r2SCAN+U run on BaCr2VO6 (C2/m) finished: average volume per atom = 12.4 A^3/atom